Calculated properties

Formula, System, Functional, Remark, Isotropic ¹¹⁹Sn hyperfine coupling constant A_iso [MHz], Axial component b of the tin-119 hyperfine tensor (A∥ = A_iso + 2b) [MHz]
rutile tin dioxide, "Zn atom occupying a Sn lattice site complexed with a N atom occupying an O lattice site, charge +2, spin 1/2, about C1 symmetry, nucleus: Sn with 6 O at 1.99 to 2.26 Å, 3.17 Å from the atom with the most spin", r²SCAN on HSE06 geometries, the isotropic part lacks core polarization, -231, -16.9